| Compound | Case | Functional | Remark | Result |
|---|---|---|---|---|
| Si–O bond-breaking reaction of H3PO4 with the zirconium silicate cluster SiF3-OZr(OH)3 in water | 1 M etchant, 3 more waters treated explicitly, associative channel | r2SCAN-D4/SMD//B3LYP-D4 | this method missed its lab check; no saddle was found, so a constrained structure stands in for it; includes the metal's uptake of water; the metal may hold too few waters; forms with a further bridge, which can be much lower, were left out | TS3 free energy vs. free reactants (Si-O bond rupture, 25 °C) -0.8 kJ mol⁻¹ |
| [Ga(OH)3-OSi(OH)3]⁻ + HF2⁻ reaction (Ga–O bond cleavage, aqueous, cluster model of Ga silicate) | microsolvated by 3 extra waters, 1 mol/L etchant, metal binds the entering ligand first | PBE0-D3(BJ)/SMD//B3LYP-D4 | this method missed its lab check; continuum solvation is poor at so high a charge; includes the metal's uptake of water; the metal may hold too few waters; forms with a further bridge, which can be much lower, were left out | TS3 free energy vs. free reactants (Ga-O bond rupture, 25 °C) 31.8 kJ mol⁻¹ |
| OH⁻-induced Si-H bond rupture in the SiH2(GeH3)-H cluster of SiGe, with N(CH3)4⁺, in water | 3 additional explicit water molecules, 1 M preassociated etchant, associative pathway | ωB97M-V/C-PCM//B3LYP-D4 | this method missed its lab check; in ωB97M-V/SMD it lies below a neighboring minimum, so is no barrier from that side | Gibbs free energy change at 25 °C from the isolated reactants to the third transition state (transfer of hydrogen) 35.2 kJ mol⁻¹ |
| Si–H bond-breaking reaction of the model silicon cluster Si(SiH3)2(OH)-H with OH⁻ in water | 1 M etchant, 3 more waters treated explicitly, associative channel | LC-ωPBE-D3(BJ)/SMD//B3LYP-D4 | this method missed its lab check; in ωB97M-V/SMD it lies below a neighboring minimum, so is no barrier from that side | Gibbs free energy change at 25 °C from the isolated reactants to the third transition state (transfer of hydrogen) 33.2 kJ mol⁻¹ |